Relaxed structures from a DFT study of an N vacancy near the interface of HfO2 on GaN(0001)

They can include metastable forms and reference structures, such as a clean host or a free molecule. Learned potentials proposed many of the starting structures, and made any amorphous part.

A reaction's end (Ga75H5Hf36N74O73, charge +2), relaxed in r2SCAN:
263
Lattice="11.4785 0 0 -0.4415 11.47 0 0.3635 -0.1144 23.3649" pbc="T T T"
N 6.716 0.416 0.079
N 8.949 2.594 0.06
N 5.773 3.368 0.071
N 2.571 3.964 0.101
N 4.887 6.372 0.101
N 1.841 7.025 0.103
N 10.25 7.867 0.118
N 1.003 10.252 0.106
N 0.571 1.569 0.178
N 10.978 4.726 0.192
N 6.99 8.639 0.191
N 4.164 9.343 0.214
N 8.014 5.639 0.297
N 9.331 10.93 0.314
N 3.67 0.972 0.369
Ga 7.543 3.77 0.743
Ga 4.37 4.562 0.703
Ga 0.578 8.43 0.652
Ga 8.801 9.087 0.669
Ga 8.479 0.841 0.767
Ga 10.735 2.886 0.778
Ga 1.283 5.266 0.755
Ga 9.84 6.108 0.828
Ga 5.835 10.079 0.828
Ga 2.803 10.592 0.754
Ga 5.392 1.62 0.863
Ga 2.245 2.196 0.88
Ga 6.609 6.869 0.909
Ga 3.555 7.601 0.86
Ga -0.336 11.372 0.98
N 8.464 0.76 2.744
N 7.565 3.783 2.723
N 4.45 4.569 2.715
N 1.39 5.317 2.733
N 0.542 8.398 2.679
N 8.864 9.157 2.692
N 5.377 1.532 2.801
N 2.267 2.252 2.827
N 10.676 2.959 2.759
N 6.637 6.871 2.82
N 3.573 7.62 2.805
N 5.826 9.973 2.793
N 2.735 10.666 2.761
N 9.774 6.098 2.892
N -0.373 11.397 2.886
Ga 11.152 4.722 3.304
Ga 7.917 5.555 3.333
Ga 10.246 7.984 3.263
Ga 6.71 0.269 3.421
Ga 3.611 0.977 3.399
Ga 8.9 2.525 3.396
Ga 5.787 3.319 3.386
Ga 2.712 4.047 3.392
Ga 4.871 6.332 3.416
Ga 1.805 7.099 3.37
Ga 7.125 8.669 3.395
Ga 4.062 9.415 3.391
Ga 0.998 10.144 3.405
Ga 9.3 10.924 3.402
Ga 0.512 1.728 3.455
Ga 9.774 6.1 5.249
N 5.808 3.31 5.347
N 11.122 4.786 5.316
N 7.969 5.581 5.321
N 10.234 7.932 5.311
N 6.705 0.237 5.369
N 3.601 0.988 5.359
N 0.496 1.758 5.403
N 8.902 2.529 5.366
N 2.704 4.066 5.361
N 4.91 6.355 5.372
N 1.812 7.107 5.368
N 7.142 8.643 5.363
N 4.052 9.401 5.359
N 0.956 10.154 5.394
N 9.324 10.924 5.365
Ga 0.51 8.38 5.947
Ga 8.46 0.739 6.013
Ga 5.375 1.51 5.967
Ga 2.277 2.268 5.98
Ga 10.654 3.034 6.032
Ga 7.576 3.795 5.994
Ga 4.477 4.571 5.988
Ga 1.379 5.324 6.006
Ga 6.674 6.878 6.005
Ga 3.592 7.632 5.995
Ga 8.884 9.159 6.023
Ga 5.815 9.921 5.996
Ga 2.739 10.676 5.991
Ga 11.087 11.438 5.994
H 9.881 6.111 7.226
N 5.384 1.49 7.908
N 2.276 2.275 7.927
N 7.593 3.808 7.944
N 4.489 4.576 7.932
N 5.816 9.906 7.949
N 2.712 10.661 7.941
N 11.538 -0.038 7.951
N 8.472 0.726 7.968
N 10.675 3.048 8.008
N 1.364 5.349 7.976
N 6.675 6.876 7.969
N 3.553 7.634 7.96
N 8.923 9.15 7.986
N 9.801 6.114 8.233
Ga 3.619 1.008 8.542
Ga 5.805 3.272 8.539
Ga 6.694 0.217 8.595
Ga 0.539 1.746 8.608
Ga 8.891 2.506 8.6
Ga 2.739 4.048 8.559
Ga 7.945 5.581 8.643
Ga 4.895 6.353 8.608
Ga 1.812 7.121 8.629
Ga 4.056 9.41 8.606
Ga 0.953 10.206 8.586
Ga 11.144 4.792 8.734
Ga 10.207 7.944 8.747
Ga 7.128 8.659 8.656
Ga 9.348 10.941 8.662
N 6.701 0.202 10.534
N 3.64 1.006 10.457
N 5.814 3.258 10.459
N 2.765 4.037 10.489
N 0.937 10.185 10.499
N 0.564 1.756 10.572
N 8.892 2.483 10.562
N 7.971 5.584 10.57
N 4.877 6.359 10.566
N 1.79 7.121 10.588
N 7.125 8.679 10.601
N 4.035 9.415 10.551
N 9.375 10.934 10.62
N 11.117 4.843 10.707
N 10.197 7.893 10.663
Ga 2.37 2.263 11.145
Ga 10.67 3.008 11.111
Ga 7.542 3.772 11.085
Ga 4.529 4.528 11.142
Ga 2.722 10.719 11.096
Ga 8.434 0.673 11.197
Ga 5.394 1.495 11.161
Ga 1.482 5.271 11.18
Ga 6.663 6.9 11.175
Ga 3.572 7.661 11.208
Ga 0.481 8.453 11.174
Ga 11.575 -0.02 11.28
Ga 9.699 6.106 11.341
Ga 5.772 9.947 11.29
Ga 8.867 9.177 11.394
O 10.592 2.788 12.948
O 7.514 3.664 12.94
H 8.852 9.255 12.938
O 2.494 11.031 12.864
O 5.36 1.291 12.956
O 2.5 2.388 13.025
O 4.82 4.231 12.956
O 2.09 5.28 12.962
O 6.409 6.906 13.002
O 0.629 8.631 13.022
O 0.331 0.082 13.136
O 8.3 0.611 13.11
O 9.235 6.242 13.096
O 3.386 7.873 13.077
O 5.629 9.93 13.138
Hf 8.814 2.463 13.94
Hf 1.541 7.047 13.922
Hf 0.7 1.938 14.012
Hf 6.471 5.11 14.107
Hf 3.924 0.834 14.169
Hf 5.134 8.048 14.198
Hf 3.382 4.355 14.371
Hf 1.237 10.204 14.361
O 4.718 6.04 14.627
O 11.445 5.981 14.686
Hf 6.888 11.082 14.662
Hf 9.44 6.191 15.04
O 6.821 9.003 14.975
O 8.937 4.112 15.075
O 1.888 0.808 15.166
O 1.494 3.422 15.203
O 3.099 10.448 15.159
O 10.465 1.848 15.386
O 2.429 5.925 15.446
O 5.567 0.404 15.546
O 7.76 1.699 15.546
O 3.983 2.541 15.455
O 1.462 8.288 15.498
O 7.442 6.341 15.592
O 6.033 4.103 15.784
O -0.146 10.168 15.816
O 8.558 10.718 15.873
O 4.3 8.385 16.125
O 9.704 7.942 16.245
Hf 0.706 4.951 16.341
Hf 10.708 0.178 16.691
Hf 6.011 2.23 16.713
Hf 7.837 8.831 16.657
Hf 9.369 3.143 16.931
O 9.996 5.261 16.868
Hf 4.203 10.401 16.854
Hf 2.524 2.21 17.045
Hf 2.99 7.142 17.021
O 6.253 10.187 17.115
Hf 0.005 8.6 17.196
O 4.659 5.869 17.315
O 2.436 4.346 17.368
Hf 6.688 5.469 17.43
O 0.721 6.599 17.531
O 0.846 1.202 17.559
O 7.537 3.455 17.6
O 11.399 3.606 17.623
O 3.554 0.517 17.703
O 6.895 7.512 17.92
O 2.063 8.915 17.87
O 9.803 1.435 18.059
O 4.431 2.831 18.102
O 10.653 10.21 18.214
O 6.117 0.925 18.355
O 8.215 9.58 18.663
Hf 3.839 4.73 18.79
O 8.433 5.807 18.814
O 4.441 9.842 18.841
Hf 10.412 5.627 18.866
O 3.074 6.726 19.087
O 10.421 7.658 19.142
Hf 6.395 10.579 19.15
Hf 11.533 2.26 19.197
O 2.147 2.708 19.327
O 5.875 4.856 19.253
Hf 4.317 1.146 19.625
O 10.058 3.717 19.627
Hf 7.933 7.595 19.712
Hf 2.857 8.97 19.716
Hf 9.647 10.489 19.961
O 11.397 0.58 20.336
O 2.351 10.768 20.334
O 8.359 0.177 20.428
O 6.452 8.933 20.428
O 5.707 0.057 20.742
O 5.537 2.513 20.693
O 1.332 5.134 20.706
O 1.342 7.926 20.824
O 3.889 4.712 20.947
O 9.039 8.76 21.021
O 10.056 5.9 21.088
O 3.994 7.957 21.123
Hf 6.149 4.418 21.158
O 6.897 6.47 21.177
O 11.678 2.875 21.3
O 7.926 3.431 21.272
Hf 10.84 7.841 21.288
O 11.17 9.875 21.258
O 2.958 1.5 21.358
Hf 2.151 3.358 21.407
Hf 2.627 6.453 21.36
Hf 7.08 1.337 21.486
Hf 1.441 -0.034 21.616
Hf 9.972 3.925 21.647
Hf 5.779 8.035 22.028
H 3.984 0.964 22.714
H 8.307 5.769 22.668
H 9.811 10.838 22.668

A reaction's end (Ga75H5Hf36N74O73, charge +2), relaxed in r2SCAN:
263
Lattice="11.4785 0 0 -0.4415 11.47 0 0.3635 -0.1144 23.3649" pbc="T T T"
N 6.715 0.414 0.076
N 8.947 2.596 0.073
N 5.776 3.368 0.079
N 2.564 3.967 0.108
N 10.98 4.718 0.14
N 4.891 6.369 0.108
N 1.834 7.019 0.123
N 10.25 7.868 0.096
N 0.997 10.247 0.112
N 0.563 1.579 0.179
N 6.995 8.629 0.211
N 4.162 9.34 0.213
N 8.009 5.629 0.259
N 9.326 10.918 0.325
N 3.667 0.97 0.369
Ga 4.367 4.559 0.705
Ga 0.56 8.423 0.672
Ga 8.812 9.069 0.694
Ga 8.479 0.842 0.763
Ga 10.73 2.905 0.798
Ga 7.545 3.779 0.765
Ga 1.261 5.257 0.777
Ga 9.835 6.098 0.801
Ga 5.835 10.079 0.823
Ga 2.799 10.588 0.75
Ga 5.391 1.62 0.862
Ga 2.241 2.194 0.881
Ga 6.624 6.845 0.922
Ga 3.555 7.596 0.864
Ga -0.34 11.378 0.974
N 8.463 0.758 2.742
N 7.573 3.807 2.748
N 4.439 4.564 2.715
N 0.516 8.384 2.705
N 8.876 9.127 2.726
N 5.376 1.534 2.801
N 2.264 2.249 2.827
N 10.674 2.994 2.781
N 1.354 5.307 2.754
N 9.774 6.087 2.769
N 6.659 6.839 2.836
N 3.576 7.612 2.807
N 5.816 9.974 2.789
N 2.726 10.662 2.76
N -0.378 11.407 2.882
Ga 10.224 7.876 3.321
Ga 6.709 0.27 3.412
Ga 3.608 0.976 3.393
Ga 0.502 1.744 3.446
Ga 8.899 2.529 3.393
Ga 5.794 3.329 3.379
Ga 2.694 4.049 3.387
Ga 11.082 4.788 3.391
Ga 8.016 5.577 3.409
Ga 4.882 6.32 3.409
Ga 1.802 7.087 3.358
Ga 7.106 8.651 3.357
Ga 4.052 9.41 3.383
Ga 0.981 10.139 3.389
Ga 9.301 10.915 3.378
N 5.802 3.305 5.344
N 10.214 7.864 5.348
N 7.091 8.627 5.341
N 6.7 0.234 5.366
N 3.598 0.982 5.356
N 0.493 1.748 5.4
N 8.897 2.516 5.37
N 2.7 4.057 5.358
N 11.089 4.804 5.369
N 8.013 5.587 5.375
N 4.901 6.345 5.369
N 1.814 7.096 5.362
N 4.038 9.398 5.356
N 0.945 10.154 5.39
N 9.315 10.912 5.358
Ga 8.84 9.119 5.847
Ga 0.503 8.368 5.873
Ga 11.522 -0.03 5.979
Ga 8.455 0.734 6.004
Ga 5.369 1.51 5.958
Ga 2.274 2.263 5.971
Ga 10.654 3.029 6.022
Ga 7.57 3.794 5.983
Ga 4.469 4.562 5.978
Ga 1.37 5.309 6
Ga 9.778 6.075 6
Ga 6.667 6.846 5.983
Ga 3.586 7.624 5.987
Ga 5.794 9.925 5.974
Ga 2.728 10.674 5.982
H 9.952 9.553 7.53
N 5.379 1.49 7.904
N 2.277 2.272 7.921
N 7.583 3.804 7.94
N 4.489 4.576 7.926
N 9.088 9.17 7.943
N 5.818 9.916 7.935
N 2.708 10.662 7.936
N 8.458 0.73 7.969
N 10.67 3.025 8.002
N 1.37 5.345 7.973
N 9.793 6.079 7.974
N 6.689 6.886 7.956
N 3.553 7.633 7.955
N 11.082 11.417 7.956
Ga 3.617 1.01 8.539
Ga 5.803 3.275 8.534
Ga 6.682 0.23 8.598
Ga 0.545 1.752 8.604
Ga 8.883 2.52 8.593
Ga 2.734 4.052 8.553
Ga 7.998 5.584 8.596
Ga 4.89 6.348 8.6
Ga 1.796 7.127 8.617
Ga 4.04 9.407 8.6
Ga 0.96 10.202 8.598
Ga 11.106 4.809 8.655
Ga 10.267 7.765 8.732
Ga 7.034 8.64 8.658
Ga 9.335 11.056 8.755
N 6.701 0.203 10.536
N 3.639 1.003 10.453
N 5.814 3.257 10.454
N 2.767 4.035 10.483
N 7.986 5.583 10.536
N 4.041 9.413 10.543
N 0.936 10.182 10.506
N 0.566 1.752 10.568
N 8.891 2.477 10.556
N 4.886 6.359 10.555
N 1.798 7.118 10.584
N 10.205 7.861 10.64
N 7.143 8.681 10.567
N 11.109 4.844 10.659
N 9.373 10.944 10.662
Ga 2.372 2.264 11.143
Ga 10.671 3.013 11.093
Ga 7.544 3.776 11.07
Ga 4.529 4.528 11.137
Ga 2.727 10.717 11.099
Ga 8.419 0.685 11.23
Ga 5.389 1.499 11.161
Ga 1.475 5.268 11.159
Ga 6.677 6.885 11.158
Ga 3.576 7.655 11.205
Ga 0.487 8.442 11.168
Ga 11.591 -0.016 11.299
Ga 9.703 6.082 11.341
Ga 5.772 9.951 11.289
Ga 8.886 9.155 11.372
O 10.592 2.79 12.934
O 7.522 3.666 12.926
O 4.825 4.233 12.949
O 2.086 5.277 12.947
H 8.86 9.204 12.915
O 2.491 11.031 12.863
O 5.352 1.29 12.953
O 2.5 2.388 13.02
O 6.42 6.908 12.981
O 0.623 8.628 13.015
O 0.328 0.082 13.146
O 8.295 0.614 13.127
O 9.231 6.223 13.092
O 3.39 7.873 13.071
O 5.637 9.919 13.127
Hf 8.819 2.471 13.945
Hf 1.541 7.043 13.914
Hf 0.699 1.944 14.014
Hf 6.482 5.111 14.102
Hf 3.919 0.838 14.172
Hf 5.142 8.047 14.193
Hf 3.384 4.356 14.362
Hf 1.238 10.2 14.365
O 4.729 6.043 14.614
O 11.446 5.981 14.679
Hf 6.892 11.087 14.693
Hf 9.442 6.192 15.041
O 6.828 9.005 14.97
O 8.922 4.117 15.077
O 1.885 0.809 15.161
O 1.497 3.426 15.196
O 3.099 10.452 15.159
O 10.466 1.856 15.38
O 2.435 5.923 15.434
O 5.563 0.414 15.546
O 3.98 2.548 15.454
O 1.468 8.287 15.488
O 7.766 1.702 15.556
O 7.442 6.35 15.588
O 6.037 4.104 15.774
O -0.142 10.166 15.817
O 8.566 10.718 15.875
O 4.303 8.388 16.114
O 9.705 7.942 16.241
Hf 0.708 4.951 16.338
Hf 10.717 0.18 16.691
Hf 6.007 2.236 16.717
Hf 7.838 8.824 16.658
Hf 9.365 3.144 16.939
O 10.002 5.261 16.861
Hf 4.202 10.402 16.855
Hf 2.991 7.143 17.013
Hf 2.526 2.217 17.052
O 6.257 10.2 17.099
Hf 0.007 8.599 17.205
O 4.655 5.864 17.307
O 2.434 4.352 17.369
Hf 6.68 5.473 17.429
O 0.733 6.602 17.517
O 0.85 1.201 17.555
O 7.531 3.462 17.604
O 11.403 3.6 17.613
O 3.557 0.521 17.704
O 6.881 7.518 17.919
O 2.065 8.918 17.867
O 9.803 1.436 18.056
O 4.435 2.84 18.101
O 10.647 10.215 18.21
O 6.118 0.927 18.353
O 8.208 9.579 18.659
Hf 3.832 4.739 18.8
O 8.434 5.822 18.803
O 4.448 9.827 18.833
Hf 10.412 5.635 18.865
O 3.08 6.735 19.077
O 10.45 7.668 19.123
Hf 6.391 10.58 19.149
Hf 11.534 2.263 19.195
O 2.154 2.703 19.322
O 5.871 4.866 19.255
Hf 4.314 1.157 19.628
O 10.058 3.722 19.618
Hf 7.92 7.599 19.714
Hf 2.866 8.954 19.715
Hf 9.645 10.491 19.958
O 11.404 0.576 20.326
O 2.357 10.751 20.342
O 8.358 0.176 20.426
O 6.449 8.939 20.441
O 5.705 0.061 20.736
O 5.535 2.516 20.694
O 1.355 5.129 20.692
O 1.353 7.92 20.835
O 3.896 4.712 20.957
O 9.041 8.755 21.006
O 10.066 5.903 21.067
O 4.001 7.937 21.127
Hf 6.15 4.417 21.161
O 6.898 6.47 21.176
O 11.675 2.871 21.283
O 7.925 3.423 21.267
Hf 10.845 7.843 21.287
O 11.167 9.876 21.254
O 2.955 1.499 21.354
Hf 2.144 3.357 21.42
Hf 2.628 6.45 21.39
Hf 7.082 1.339 21.486
Hf 1.444 -0.042 21.612
Hf 9.978 3.927 21.651
Hf 5.784 8.029 22.042
H 8.27 5.752 22.632
H 3.984 0.962 22.714
H 9.803 10.806 22.679

A reaction's end (Ga75H5Hf36N74O73, charge +2), relaxed in r2SCAN:
263
Lattice="11.4785 0 0 -0.4415 11.47 0 0.3635 -0.1144 23.3649" pbc="T T T"
N 6.721 0.418 0.074
N 8.952 2.603 0.078
N 5.776 3.38 0.083
N 2.565 3.972 0.116
N 4.891 6.378 0.12
N 1.836 7.024 0.132
N 10.255 7.869 0.097
N 0.998 10.25 0.126
N 0.565 1.583 0.193
N 10.982 4.724 0.152
N 7.001 8.632 0.205
N 4.166 9.345 0.232
N 8.012 5.637 0.266
N 9.329 10.922 0.327
N 3.669 0.975 0.378
Ga 4.368 4.568 0.708
Ga 0.559 8.424 0.681
Ga 8.819 9.07 0.7
Ga 8.485 0.847 0.764
Ga 10.734 2.912 0.806
Ga 7.549 3.788 0.764
Ga 1.263 5.264 0.787
Ga 9.838 6.106 0.814
Ga 5.849 10.079 0.823
Ga 2.801 10.591 0.752
Ga 5.399 1.628 0.855
Ga 2.242 2.202 0.886
Ga 6.628 6.855 0.931
Ga 3.554 7.6 0.874
Ga -0.341 11.382 0.983
N 8.47 0.763 2.741
N 7.581 3.815 2.746
N 4.441 4.573 2.719
N 0.516 8.392 2.717
N 8.89 9.127 2.721
N 5.389 1.544 2.797
N 2.268 2.255 2.836
N 10.68 3 2.788
N 1.359 5.32 2.768
N 9.78 6.1 2.782
N 6.664 6.85 2.843
N 3.576 7.618 2.822
N 5.841 9.975 2.792
N 2.737 10.667 2.785
N -0.376 11.406 2.895
Ga 6.717 0.275 3.409
Ga 3.622 0.991 3.371
Ga 0.503 1.746 3.448
Ga 8.903 2.535 3.394
Ga 5.803 3.344 3.37
Ga 2.697 4.059 3.392
Ga 11.085 4.796 3.397
Ga 8.02 5.585 3.414
Ga 4.889 6.329 3.416
Ga 1.797 7.104 3.385
Ga 10.227 7.887 3.364
Ga 7.139 8.654 3.386
Ga 4.079 9.41 3.36
Ga 0.988 10.139 3.38
Ga 9.294 10.907 3.388
N 3.639 1.04 5.343
N 5.818 3.341 5.336
N 4.12 9.373 5.342
N 6.687 0.24 5.367
N 0.492 1.749 5.401
N 8.898 2.524 5.369
N 2.704 4.056 5.364
N 11.091 4.811 5.374
N 8.009 5.587 5.375
N 4.906 6.355 5.373
N 1.813 7.113 5.386
N 10.202 7.853 5.376
N 7.16 8.618 5.356
N 0.73 10.087 5.38
N 9.259 10.917 5.354
Ga 11.401 0.013 5.995
Ga 8.437 0.75 6.013
Ga 5.428 1.579 5.965
Ga 2.262 2.271 5.987
Ga 10.653 3.043 6.028
Ga 7.585 3.81 5.991
Ga 4.471 4.576 5.987
Ga 1.374 5.311 6.001
Ga 9.764 6.072 6.004
Ga 6.677 6.854 6.004
Ga 3.59 7.617 6.002
Ga 8.895 9.135 6.017
Ga 5.904 9.898 5.995
Ga 0.449 8.283 6.052
H 1.428 10.387 6.051
Ga 3.214 10.807 6.084
N 5.384 1.492 7.905
N 2.272 2.271 7.927
N 7.586 3.793 7.944
N 4.483 4.57 7.931
N 5.813 9.909 7.946
N 2.74 10.673 7.923
N 11.091 11.427 7.94
N 8.469 0.716 7.967
N 10.67 3.035 8.003
N 1.366 5.348 7.972
N 9.779 6.091 7.976
N 6.67 6.872 7.97
N 3.568 7.633 7.96
N 8.905 9.15 7.982
Ga 5.807 3.279 8.545
Ga 6.695 0.218 8.602
Ga 3.621 1.041 8.567
Ga 0.53 1.747 8.607
Ga 8.889 2.498 8.595
Ga 2.728 4.053 8.557
Ga 7.983 5.579 8.598
Ga 4.904 6.342 8.61
Ga 1.826 7.113 8.61
Ga 4.072 9.386 8.629
Ga 0.946 10.18 8.552
Ga 11.092 4.829 8.657
Ga 10.096 7.838 8.695
Ga 7.117 8.65 8.657
Ga 9.342 10.926 8.665
N 6.696 0.197 10.538
N 3.638 1.004 10.466
N 5.809 3.253 10.461
N 2.759 4.031 10.484
N 7.976 5.581 10.538
N 0.94 10.179 10.463
N 0.561 1.751 10.565
N 8.888 2.473 10.556
N 4.874 6.351 10.565
N 1.789 7.119 10.564
N 10.19 7.871 10.608
N 7.118 8.673 10.599
N 4.033 9.41 10.556
N 9.373 10.925 10.615
N 11.101 4.845 10.656
Ga 2.361 2.263 11.149
Ga 10.666 3.013 11.09
Ga 7.544 3.773 11.069
Ga 4.521 4.523 11.141
Ga 0.47 8.442 11.134
Ga 2.716 10.713 11.094
Ga 8.435 0.667 11.198
Ga 5.396 1.494 11.175
Ga 1.463 5.268 11.15
Ga 6.666 6.886 11.167
Ga 3.566 7.649 11.209
Ga 11.573 -0.025 11.265
Ga 9.697 6.092 11.323
Ga 5.773 9.941 11.297
Ga 8.871 9.16 11.372
O 10.586 2.789 12.93
O 7.51 3.663 12.925
O 2.069 5.277 12.939
H 8.884 9.217 12.917
O 2.485 11.027 12.857
O 5.354 1.28 12.966
O 2.491 2.39 13.024
O 4.806 4.215 12.952
O 6.407 6.889 12.994
O 0.62 8.624 12.985
O 0.324 0.077 13.118
O 8.295 0.6 13.108
O 9.242 6.242 13.078
O 3.38 7.863 13.073
O 5.619 9.92 13.139
Hf 8.807 2.46 13.929
Hf 1.523 7.041 13.906
Hf 0.685 1.932 14.006
Hf 6.456 5.093 14.107
Hf 3.911 0.825 14.177
Hf 5.132 8.033 14.196
Hf 1.222 10.195 14.349
Hf 3.357 4.345 14.357
O 4.708 6.026 14.618
O 11.434 5.975 14.677
Hf 6.876 11.081 14.668
Hf 9.428 6.187 15.027
O 6.818 8.997 14.97
O 8.928 4.106 15.065
O 1.873 0.798 15.152
O 1.48 3.416 15.197
O 3.082 10.441 15.156
O 10.455 1.844 15.374
O 2.418 5.919 15.427
O 7.746 1.693 15.533
O 3.968 2.537 15.453
O 1.441 8.287 15.476
O 5.551 0.395 15.552
O 7.43 6.329 15.582
O 6.026 4.092 15.786
O 11.32 10.166 15.805
O 8.548 10.719 15.875
O 4.289 8.372 16.113
O 9.696 7.938 16.233
Hf 0.696 4.949 16.333
Hf 10.705 0.176 16.689
Hf 6.005 2.221 16.717
Hf 7.831 8.828 16.655
Hf 9.364 3.142 16.924
O 9.989 5.261 16.856
Hf 4.184 10.383 16.855
Hf 2.983 7.121 17.017
Hf 2.522 2.213 17.053
O 6.237 10.179 17.11
Hf -0.001 8.594 17.188
O 4.652 5.859 17.315
O 2.431 4.351 17.363
Hf 6.678 5.462 17.429
O 0.731 6.6 17.512
O 0.842 1.206 17.552
O 7.534 3.449 17.597
O 11.388 3.609 17.622
O 3.551 0.513 17.706
O 6.889 7.506 17.914
O 2.07 8.91 17.857
O 9.798 1.437 18.052
O 4.426 2.827 18.104
O 10.647 10.207 18.204
O 6.122 0.924 18.36
O 8.207 9.575 18.657
Hf 3.829 4.726 18.803
O 8.424 5.802 18.811
O 4.437 9.833 18.843
Hf 10.4 5.622 18.863
O 3.073 6.724 19.084
O 10.435 7.656 19.121
Hf 6.388 10.57 19.148
Hf 11.527 2.261 19.198
O 2.141 2.717 19.327
O 5.868 4.848 19.253
Hf 4.318 1.139 19.629
O 10.059 3.717 19.633
Hf 7.922 7.59 19.711
Hf 2.858 8.944 19.714
Hf 9.646 10.482 19.955
O 11.403 0.57 20.323
O 2.35 10.742 20.346
O 8.361 0.167 20.423
O 6.449 8.927 20.435
O 5.708 0.049 20.741
O 5.534 2.504 20.699
O 1.345 5.129 20.721
O 1.35 7.913 20.838
O 3.894 4.707 20.959
O 9.04 8.75 21.005
O 10.057 5.901 21.072
O 3.999 7.941 21.134
Hf 6.153 4.405 21.16
O 6.892 6.463 21.176
O 11.674 2.861 21.294
O 7.927 3.414 21.27
Hf 10.842 7.835 21.288
O 11.168 9.87 21.256
O 2.952 1.492 21.353
Hf 2.14 3.354 21.423
Hf 2.63 6.446 21.399
Hf 7.088 1.33 21.48
Hf 1.44 -0.046 21.612
Hf 9.982 3.926 21.66
Hf 5.786 8.024 22.042
H 8.277 5.761 22.639
H 3.979 0.963 22.723
H 9.808 10.809 22.681
